DFT results

ZnNi2O3(O2) [C2/m] / DFT-r2SCAN (remark: the magnetic order is undecided) / total magnetic moment per atom: 0.25 μB/atom
Zn₂₉SiTe₂₄S₆ [P1] / HSEsol / total magnetic moment per atom: 0.00 μB/atom
Pt2B [Pnnm] / DFT-r2SCAN / total magnetic moment per atom: 0.00 μB/atom
RaCu2TiS4 [P3121] / r2SCAN+rVV10 / total magnetic moment per atom: 0.00 μB/atom
MgSn(BO3)2 [R-3] / DFT-r2SCAN / total magnetic moment per atom: 0.00 μB/atom
CaAu₃Ta₉Nb₂O₃₀ [R3] / DFT-r2SCAN / total magnetic moment per atom: 0.00 μB/atom
Zr4Au2C3 [R-3m] / DFT-r2SCAN / total magnetic moment per atom: 0.00 μB/atom
HfGa2Al [P4/mmm] / DFT-r2SCAN / total magnetic moment per atom: 0.00 μB/atom